| Compound | System | Method | Remark | ¹⁷O quadrupolar coupling constant C_Q [MHz] |
|---|---|---|---|---|
| glassy InGaZnO4 | O atom (bonded to 1 Ga and 2 Zn; 3.95 Å from the defect) at an O vacancy holding one H (charge -1; as H on metal; the missing O was bonded to 1 In, 1 Ga and 2 Zn; nearest metals Zn at 1.9 Å, Zn at 2.1 Å, In at 2.7 Å, Ga at 2.7 Å and Zn at 3.1 Å) | HSE06 on r²SCAN geometries | such values missed their lab check; a learned potential made the glass; metals trap two of the electrons, and in HSE06 such forms are almost never as stable as charge +1 | 5.98 |